lead calcium ruthenium oxide PbCaRu₂O₆ (space group I4̄2m) by DFT-LDA -> formation enthalpy -1.76 eV atom⁻¹
Zr5CN4 (space group R-3m) by GGA-PBEsol (remark: doubtful: it includes the strain energy of another functional's geometry) -> formation enthalpy -1.96 eV atom⁻¹
In₄PN₃ (space group P4̄3m) by DFT-LDA -> formation enthalpy -0.03 eV atom⁻¹
Ba2GdInSe5 (space group Cmc21) by PBE+U -> formation enthalpy -1.90 eV atom⁻¹
Sn2NbTiO6 (space group I4mm) by SevenNet-0 (machine-learned potential) (remark: doubtful: it relaxed to a cell whose proportions differ from the given one's by over 8%) -> formation enthalpy -2.15 eV atom⁻¹
Li₂SbTaO₆ (space group R3) by GGA-PBE -> formation enthalpy -2.15 eV atom⁻¹
MoSSe (space group P3m1) by DFT-LDA (remark: doubtful: it includes the strain energy of another functional's geometry) -> formation enthalpy -0.91 eV atom⁻¹
tungsten vanadium oxide WVO₄ (space group P6̄m2) by vdW-DF-C09 -> formation enthalpy -2.29 eV atom⁻¹
intermetallic PtAg (space group Pm) by RPBE -> formation enthalpy 0.01 eV atom⁻¹
AlB₃N₂As₂ (space group Pmm2) by rev-vdW-DF2 -> formation enthalpy -0.04 eV atom⁻¹
Bi₂Sb₂STe₅ (space group Pm) by PET-MAD-S 1.6+D3(BJ) (machine-learned potential) -> formation enthalpy -0.23 eV atom⁻¹
K3ScI6 (space group Fm-3m) by SCAN (remark: doubtful: it includes the strain energy of another functional's geometry) -> formation enthalpy -1.64 eV atom⁻¹
barium lead titanium oxide Ba₂PbTiO₆ (space group P4/mmm) by MACE-MPA-0 (machine-learned potential) -> formation enthalpy -2.49 eV atom⁻¹
intermetallic Au₄Cu₂Pd₃Sn₃ (space group P3m1) by r2SCAN meta-GGA -> formation enthalpy 0.05 eV atom⁻¹
Ca3Hf3Pb2C2 (space group P-4m2) by PET-MAD-S 1.6 (machine-learned potential) -> formation enthalpy -0.36 eV atom⁻¹
copper bismuth arsenide Cu₄BiAs (space group P4mm) by GGA-PBEsol -> formation enthalpy 0.09 eV atom⁻¹
AgHF2 (space group R-3m) by GGA-PBE -> formation enthalpy -1.30 eV atom⁻¹
TiSnS3Se (space group P3m1) by PBE+D3(BJ) -> formation enthalpy -0.88 eV atom⁻¹
sodium tin sulfide NaSnS₂ (space group Imma) by GGA-PBE (remark: doubtful: it includes the strain energy of another functional's geometry) -> formation enthalpy -0.69 eV atom⁻¹
tantalum niobium phosphide TaNb₃P₄ (space group Cc), Cc ordering, 38% unlike pairs by r2SCAN meta-GGA (remark: doubtful: it includes the strain energy of another functional's geometry) -> formation enthalpy -1.07 eV atom⁻¹
barium calcium zinc sulfide BaCa₇Zn₄S₁₂ (space group Pm) by GGA-PBE -> formation enthalpy -1.60 eV atom⁻¹
platinum palladium silicide PtPdSi (space group F4̄3m) by MACE-MPA-0 (machine-learned potential) -> formation enthalpy 0.03 eV atom⁻¹
MnSiN2 (space group Pna21), spins ferromagnetic by r2SCAN meta-GGA -> formation enthalpy -0.99 eV atom⁻¹
VCoNiSi3 (space group R3m) by DFT-LDA (remark: doubtful: it includes the strain energy of another functional's geometry) -> formation enthalpy -0.53 eV atom⁻¹
Ta3Ga (space group Pm-3n) by r2SCAN meta-GGA -> formation enthalpy -0.12 eV atom⁻¹
NbSi₂C₃ (space group P3m1) by GGA-PBEsol -> formation enthalpy 0.02 eV atom⁻¹
niobium tungsten silicide NbW₃Si₈ (space group Immm) by GGA-PBE -> formation enthalpy -0.37 eV atom⁻¹
neodymium nickel phosphide Nd₂Ni₁₂P₇ (space group P6̄) by GGA-PBE -> formation enthalpy -0.75 eV atom⁻¹
Au3Ag3Sn2 (space group P-6m2) by PET-OMat-S (machine-learned potential) -> formation enthalpy -0.06 eV atom⁻¹
SnSSe (space group C2), C2 order by GGA-PBEsol -> formation enthalpy -0.29 eV atom⁻¹
Be₃CdS₃Se (space group R3m) by GGA-PBEsol -> formation enthalpy -0.81 eV atom⁻¹
CdZnSn2O6 (space group R3) by GGA-PBEsol (remark: doubtful: it includes the strain energy of another functional's geometry) -> formation enthalpy -1.55 eV atom⁻¹